First-principles data

Formula & Symmetry & Functional & Lightness in the CIE L*a*b* color space & CIELAB red-green coordinate a* & CIELAB b* & C* value in CIELAB color space \\
\hline
ScMg$_{2}$Ge & P4/mmm & r²SCAN & 77 & -2 & -4 & 5 \\
D022 NbGa$_{3}$ & - & r²SCAN & 77 & 2 & -4 & 5 \\
Sr$_{3}$Ni & Cmcm & r2SCAN+rVV10 & 82 & 2 & 3 & 3 \\
Hf$_{5}$NiSb$_{3}$ & P6$_{3}$/mcm & r²SCAN & 77 & -1 & 5 & 5 \\
PtBi$_{3}$ & P2$_{1}$/m & r2SCAN+rVV10 & 83 & 1 & 4 & 4 \\
ScPd$_{6}$Zn & P4/mmm & r²SCAN & 80 & -2 & -2 & 3 \\
Ti$_{2}$FeIn & P4/mmm & r²SCAN & 77 & -1 & 1 & 1 \\
Mg$_{4}$PdCu$_{3}$ & P4/mmm & r²SCAN & 88 & -1 & 1 & 1 \\